Simulation summary

We ran r2SCAN on interstitial N in Fe5B2 [Cmmm] and found that its interstitial nitrogen binding energy is -0.39 eV, its ΔV on adding one N atom is 8.7 Å³ and its change in total magnetization of the cell upon insertion of one N atom is 0.92 Bohr magnetons.